DFT results

Calculations on tetragonal VCsF4 (#123) with r²SCAN+U yield a spin polarisation of a current along its best direction of 0.0 %, a largest altermagnetic splitting of 0.00 eV and a mean altermagnetic splitting of 0.000 eV.

With DFT (r2SCAN), we obtain for monoclinic MnFeO4H2 (#4) a spin polarisation of a current along its best direction of 0.0 %, a largest altermagnetic splitting of 0.00 eV, a mean altermagnetic splitting of 0.000 eV and a lead of the best altermagnetic order over the best other of -20.3 meV per magnetic atom.